compound  symmetry  theory  formation energy [eV atom⁻¹]
IrCu₂GdSr₂O₈  P4/mmm  r²SCAN  -2.00
Pd7InAs2  I4/mmm  r²SCAN  -0.46
K₂NiH₆ (potassium nickel hydride)  Fm3̄m  r²SCAN  -0.28
Ba₆O₅F  C2/m  r²SCAN  -2.80
Sr-Pd-Cu-Sn compound SrPdCuSn₂  I4̄m2  r²SCAN  -0.53
La₂Al₃Ge₂ (lanthanum aluminum germanide)  C2/m  r²SCAN  -0.54
Pd₃Au₂Ge (palladium gold germanide)  Cmmm  r²SCAN  -0.23
Sr-Au-In compound SrAu₂In₃  C2/m  r²SCAN  -0.52
KPbCrCl₆ (potassium lead chromium chloride)  P312  r²SCAN+U+rVV10  -1.55
Hf₁₀FeSb₅ (hafnium iron antimonide)  I422  r²SCAN  -0.51
Pd6PtAg2  C2/m  r²SCAN  -0.03
Fe-Pd-Al compound Fe₃Pd₆Al  P2₁/m  r²SCAN  -0.31
Ba-Pt-Zn compound Ba₂Pt₃Zn  Pmm2  r²SCAN  -0.77
Ba-Pt-Cd compound BaPtCd₂  Cmcm  r²SCAN  -0.60
Ca₂SrTeO₆  R3̄  r²SCAN  -2.53
La₃Ga₄Si₂ (lanthanum gallium silicide)  C2/m  r²SCAN  -0.83